| Formula | Space group | Case | Method | Remark | Result |
|---|---|---|---|---|---|
| amorphous In-Ga-Zn oxide (In:Ga:Zn = 1:3:2) | - | O atom (bonded to 2 Ga and 1 Zn; 3.65 Å from the defect) (the lower in coupling of 2 such) at interstitial H (charge -1; as H on metal; nearest metals Ga at 1.6 Å, Ga at 2.4 Å, Zn at 2.4 Å, Ga at 2.8 Å and Zn at 2.9 Å) | HSE06 on r2SCAN geometries | such values missed their lab check; a learned potential made the glass; usually not the lowest form at this charge; includes a lasting rearrangement of the glass | ¹⁷O QCC (C_Q) 4.69 MHz |
| gaseous AlBr | - | name: aluminium monobromide | binary-encounter-Bethe (BEB) theory on Hartree-Fock orbitals with an ωB97M-V threshold | not checked against measurements | 70 eV total electron ionisation (EI) cross-section 7.61 Å²; 100 eV total electron ionisation (EI) cross-section 6.88 Å²; 200 eV total electron ionisation (EI) cross-section 4.93 Å²; 500 eV total electron ionisation (EI) cross-section 2.67 Å²; 1000 eV total electron ionisation (EI) cross-section 1.57 Å² |
| cubic In$_2$O$_3$ | - | V$_{In}$-Sn$_{In}$, charge -1, spin 1/2, on the In site with 6 O at a mean 2.18 Å and the In site with 6 O at a mean 2.19 Å, about C1 symmetry, nucleus: In with 6 O at 2.16 to 2.20 Å, 2.2 Å from the atom with the most spin | r2SCAN on HSE06 geometries | this charge is never the stable one; the isotropic part lacks core polarization | isotropic part of the ¹¹⁵In hyperfine interaction -169 MHz; ¹¹⁵In anisotropic HF coupling A$_{aniso}$ (A∥ = A$_{iso}$ + 2A_aniso) -0.50 MHz |
| SiHCl$_2$(ads) → SiHCl(ads) + Cl(ads) on Si-terminated PtSi(011) (axes b < a < c) | - | - | r2SCAN+rVV10//rev-vdW-DF2 | the same calculation in rev-vdW-DF2 missed its lab check; no saddle was found on the path | maximum energy along the proposed reaction path, relative to the adsorbed reactant 0.37 eV |
| Sn_W in free-standing monolayer 2H-WSe$_2$ | - | - | rev-vdW-DF2 | a lower bound, as the guest's own compounds aren't counted; not checked against measurements | E^f[D^0] at the W-rich limit, with α-Sn as the Sn reservoir 4.19 eV; E^f[D^0] at the Se-rich limit, with α-Sn as the Sn reservoir 2.71 eV |
| shorted metal-ferroelectric-metal structure of Pca2_1 Hf$_{0.5}$Zr$_{0.5}$O$_2$(001) with W(110) as top and bottom electrodes | - | 8 cation planes thick, ordered alloy, bcc W strained to fit the film, abrupt single-domain model, polarization counted from cubic fluorite, with Y in place of all the outermost cations and 1/2 O removed for each outermost cation at its top interface | PBEsol on r2SCAN+rVV10 geometries | not checked against measurements; such voltages were far off in lab checks, mostly with the wrong sign | internal bias voltage at zero displacement field (top minus bottom electron barrier height) 0.14 V |
| InGaZnO$_4$ (amorphous, quench rate = 270 K/ps) | - | O atom (bonded to 1 In, 1 Ga and 1 Zn; 3.44 Å from the defect) at an O vacancy (charge +2; the missing O was bonded to 1 In, 2 Ga and 1 Zn; nearest metals Ga at 2.1 Å, In at 2.2 Å, Ga at 2.3 Å, Zn at 2.4 Å and Ga at 3.6 Å) | r2SCAN | not checked against measurements; a learned potential made the glass; without the cell's charged background, about 0.2 eV higher per unit of positive charge; with the core hole its sign may differ | initial-state contribution to the O 1s binding energy shift from the average over O atoms in the defect-free film 0.22 eV; initial-state O 1s core-level binding energy shift relative to the same atom in the defect-free structure 0.42 eV |
| N2 Ta1 Ti1 | I4$_1$/amd, tetragonal | atomically ordered alloy | PBEsol on r2SCAN geometries | - | formation energy per atom -1.53 eV/atom |
| fcc Cu(111)/FeB-type HfSi(010) interface | - | written bottom/top, 12:2 surface unit cells matched, mismatch strain up to 2.3%, each crystal twisted by 1° from the previous one (close-packed rows) | r2SCAN + Landauer transport | this method missed its lab check on sharp joins of pure metals; an idealized interface | AR 4.42 fΩ m²; R̄ (incident from bottom Cu) 86.6 %; mean electron reflection probability for incidence from the upper HfSi 45.0 %; area-normalized Landauer conductance 0.1488 ×10¹⁵ S/m² |
| α-Al$_2$O$_3$ | R$\bar{3}$c, rhombohedral | Sb$_{Al}$ center, 1E20 defects/cm3 of charge -2, Sb relaxes away from the ideal site, phonon scattering by carriers not included | HSE06 (partly with r2SCAN force constants) + T-matrix and Boltzmann transport | the same calculation in r2SCAN missed its lab check on dopants that give free carriers; the change in the bonds probably reaches beyond the atoms calculated | average inverse relaxation time for phonon-defect scattering at 2 THz (mass term only) 1.3 ns⁻¹; average inverse relaxation time for phonon-defect scattering at 3 THz (mass term only) 12 ns⁻¹; average inverse relaxation time for phonon-defect scattering at 4 THz (mass term only) 110 ns⁻¹; average inverse relaxation time for phonon-defect scattering at 6 THz (mass term only) 140 ns⁻¹; average inverse relaxation time for phonon-defect scattering at 8 THz (mass term only) 75 ns⁻¹; average inverse relaxation time for phonon-defect scattering at 12 THz (mass term only) 41 ns⁻¹ |
| silicon dangling bond with two O back-bonds and one Si back-bond near the SiO$_2$/Si(110) interface | - | 1.4 Å into the amorphous SiO2 from interface 1, total charge 0, reaction: Si• + H2O → Si-OH + H | r2SCAN+rVV10 | one path at one site in one model; the released atom ends up bonded, not free; an end point may not be fully relaxed; not checked against measurements | final-state energy relative to the isolated neutral dangling bond and gas-phase H$_2$O -1.10 eV |
| initially bare TiN(100), after replacing 1.4 N per nm² by 3 F each | - | removal of one surface atom as TiF(g), 0.71 nm² cell | rev-vdW-DF2//r2SCAN+rVV10 | not checked against measurements; an upper bound | lowest removal energy found among the sites, with any ligands supplied by the surface 7.00 eV |
| gas-phase reaction Ir(Me-amd)(cod) + NH3 → Ir(NH2)(cod) + HMe-amd | - | Me-amd: N,N'-dimethylacetamidinato, cod: 1,5-cyclooctadiene | ωB97M-V//PBE0-D3(BJ) | not checked against measurements; a species has a lower, rearranged form | 298 K reaction enthalpy 153.6 kJ/mol; reaction Gibbs free energy at 298 K and 1 bar 141 kJ/mol; reaction Gibbs free energy at 500 K and 1 bar 130 kJ/mol; reaction Gibbs free energy at 700 K and 1 bar 118 kJ/mol |
| Ir(CH$_2$CHCH$_2$)(CO)* → Ir(CH$_2$CHCH$_2$)* + CO* reaction on silicon-terminated IrSi(011) (axes b < a < c) | - | - | rev-vdW-DF2 | this method missed its lab check; the barrier may be too low, as DFT didn't follow the whole path | transition-state energy relative to the adsorbed reactant 0.84 eV |
| pair of neutral Rb and Ta atoms in vacuum | - | lowest-lying state found, classical elastic scattering, repulsive part of the interaction, vs. relative kinetic energy | scalar-relativistic r2SCAN | not checked against measurements | σ$_{MT}$(E = 100 eV) 5.13 Å²; σ$_{MT}$(E = 300 eV) 3.24 Å²; σ$_{MT}$(E = 1000 eV) 1.81 Å²; σ$_{MT}$(E = 3000 eV) 1.00 Å² |
| one gallium atom on an unsupported 1T-PtS$_2$ monolayer with two sulfur vacancies, one on each side, at the closest possible distance | - | - | RPBE on r2SCAN+rVV10 geometries | not checked against measurements; the empty opening is metastable; a trap on the path costs more to leave; leaving the opening costs more | barrier to cross the sheet from its landing position 1.21 eV |
| monoclinic (P21/c) HfO2 with Cr on 18.8% of the cation sites and compensating vacancies on 4.69% of the O sites | - | stress-free, one quasi-random Hf26Cr6O61 cell | r2SCAN+rVV10 | - | ECN of Cr 5.0; average bond distance of Cr to its bonded neighbors 1.976 angstrom; ECN of Hf 6.5; average bond distance of Hf to its bonded neighbors 2.112 angstrom; ECN of O 3.3; average bond distance of O to its bonded neighbors 2.087 angstrom |
| Pca21-phase Hf$_{0.5}$Zr$_{0.5}$O$_2$ doped with 12.5% Al and 6.25% Ti (cation-site basis) and containing 3.12% compensating O vacancies (O-site basis) | - | fully relaxed, single Hf$_{13}$Zr$_{13}$Al$_4$Ti$_2$O$_{62}$ SQS | r2SCAN+rVV10 | a more distorted form of the stress-free polar phase is lower | V per cation 32.98 Å³; mean anion polar displacement (fluorite reference) 0.158 angstrom |
| interstitial H in amorphous In-Ga oxide (In:Ga = 1:5) | - | mean over sites | HSE06 + transition-state theory with r2SCAN prefactors | a learned potential made the glass; not checked against measurements; a larger cell would probably lower r2SCAN's barrier at some sites | log10 rate constant (s⁻¹) at 100 °C for transfer of H from metal to oxygen forming OH, lowest-barrier path, charge state -1 -2.1; log10 rate constant (s⁻¹) at 250 °C for transfer of H from metal to oxygen forming OH, lowest-barrier path, charge state -1 2.3; log10 rate constant (s⁻¹) at 400 °C for transfer of H from metal to oxygen forming OH, lowest-barrier path, charge state -1 4.9 |
| Si | Fd$\bar{3}$m, cubic | ordered alloy with gallium at a site fraction x = 1/16 on the silicon sublattice, neutral Si$_{15}$Ga supercell, space group F$\bar{4}$3m, (111)[11$\bar{2}$] shear, all other stress components relaxed | r2SCAN | - | strain energy at 21% shear strain 113.1 meV atom⁻¹; strain energy at 24.5% shear strain 148.7 meV atom⁻¹; strain energy at 28% shear strain 186.2 meV atom⁻¹; strain energy at 31.5% shear strain 225.1 meV atom⁻¹; strain energy at 35% shear strain 264.7 meV atom⁻¹; strain energy at 38.5% shear strain 304.2 meV atom⁻¹ |
| breithauptite (NiSb) | - | - | r2SCAN+SOC | not checked against measurements | dimensionless electron–phonon coupling λ$_{el}$-ph 0.283; transport e-ph coupling strength in the a direction, λ$_{tr}$,a 0.305; transport EPC constant λ$_{tr}$ (c axis) 0.345; ω$_{log}$ 14.5 meV |
| aqueous ligand exchange [Mn(H$_2$O)$_6$]²⁺ + F⁻ → [MnF(H$_2$O)$_5$]⁺ + H$_2$O | - | - | r2SCAN-D4/SMD//B3LYP-D4 with no outer waters | the same calculation in ωB97M-V/SMD missed its lab check; the method's mean absolute error on like measurements is 8.8 log units | log₁₀ K$_{bind}$ (25 °C) 15.5 |
| aqueous conversion of [Ta(C3H6NO3)(OH)4] (octahedral, singlet, ligand bound by 1 alcohol O and 1 carboxyl O, protonated at amine N) to [Ta(C3H5NO3)(OH)3] (octahedral, singlet, ligand bound by 1 alcohol O, 1 amine N and 1 carboxyl O) | - | balanced by liquid water; ligand, in any protonation state: L-serinate | ωB97M-V/SMD//B3LYP-D4 with no outer waters | not checked against measurements | standard-state Gibbs free energy change (25 °C) -10.2 kJ/mol |
| the gas-phase reaction SiH2Br2 + HF → SiHFBr2 + H2 | - | - | ωB97M-V//PBE0-D3(BJ) | - | 298 K reaction enthalpy -125.8 kJ/mol; reaction Gibbs free energy at 298 K and 1 bar -120 kJ/mol; reaction Gibbs free energy at 500 K and 1 bar -117 kJ/mol; reaction Gibbs free energy at 700 K and 1 bar -114 kJ/mol |